First-principles data

Crystal & Symmetry & Case & Theory & Remark & Result \\
\hline
tetragonal Rb5PdO2Te & P4/mmm & - & r²SCAN+rVV10 & - & E_form -1.11 eV atom⁻¹ \\
rhombohedral ScZrC2 & R-3m & spin-orbit: if heavy & isotropic Eliashberg theory in r²SCAN & - & T_c (iso. Eliashberg, r2SCAN, incl. any SOC correction) 1.8 K \\
trigonal HgSbP & P3m1 & - & r²SCAN, from the optical spectrum & - & ω_p,intra 5.06 eV \\
orthorhombic LiBiO2 & Iba2 & - & DFT-r2SCAN & - & net magnetization 0.00 Bohr magnetons per atom \\
Ruddlesden-Popper Ba2SnO4 & I4/mmm & - & G0W0 with the Bethe-Salpeter equation (from r²SCAN) & estimated for the indirect exciton, with the direct one at 4.89 eV & computed optical gap E_opt from G_0W_0 plus the Bethe-Salpeter equation 4.51 eV \\
rhombohedral CaZrSe2 & R-3m & - & DFT-r2SCAN & - & net magnetization 0.00 Bohr magnetons per atom \\
rhombohedral B9C7N8 & R3m & - & DFT-r2SCAN & - & bulk modulus K 130 GPa \\
rhombohedral MoB2 (molybdenum diboride) & R-3m & (01-18) face & DFT-PBEsol & - & surface formation energy 2.46 J/m² \\
monoclinic Sr2Dy2CuAuTe3Se3 & P2_1/m & temperature: 300 & r²SCAN+rVV10 & - & largest principal value of the r2SCAN BTE lattice thermal conductivity tensor at room temperature 0.84 W/m-K; isotope-pure κ_ph at room temperature, averaged over directions (BTE, r2SCAN) 0.59 W/m-K; 4ph scattering rate Γ_4ph normalised by the total rate for heat-carrying modes at room temperature (BTE with r2SCAN force constants) 20.0 %; mean free path above which phonons carry half of the heat at room temperature (Boltzmann transport, r²SCAN) 4.2 nm; BTE-calculated LTC along the a axis at room temperature using r2SCAN 0.54 W/m-K; κ_ph(300 K) parallel to b from the Peierls–Boltzmann equation at the r²SCAN level 0.84 W/m-K \\
rhombohedral KTlSe & R3m & - & r²SCAN+rVV10 & - & rigidity modulus 8 GPa; E 21 GPa \\
cubic Cs2Pb2O3 & I2_13 & temperature: 300 & Boltzmann equation in PET-MAD, on a structure that the potential relaxed and DFT didn't & - & proportion of lattice thermal conductivity due to interband phonon tunnelling at room temperature (Boltzmann transport, machine-learned interatomic potential) 18.55 %; 4ph share of the total scattering rate of heat-carrying phonons at room temperature (phonon BTE with an ML potential) 8.4 %; MLIP-BTE mean free path Λ_50 at 50% thermal conductivity accumulation at room temperature 24.5 nm; a-axis lattice thermal conductivity at room temperature (BTE, machine-learned potential) 0.94 W/m-K; phononic thermal conductivity κ_ph parallel to the crystallographic b axis at room temperature from the BTE with a machine learning potential (MLP) 0.94 W/m-K; phonon thermal conductivity along the c axis at room temperature from the BTE with an ML potential 0.94 W/m-K \\
rhombohedral Pb2FeTaO6 (lead iron tantalate) & R3 & - & r²SCAN+U & - & theoretical density 9.55 g/cm³ \\